Q: What does mBEEF give for BaRh3B2 (P6/mmm) (+1% biaxial strain parallel to (0001))?
A: The D(E) averaged from about 0.2 eV below to about 0.2 eV above EF is 0.278 states/eV per atom, the total energy per atom referenced to zero strain is 3.161 meV/atom and the average in-plane stress (σxx + σyy)/2 (tensile > 0) is 3.746 GPa.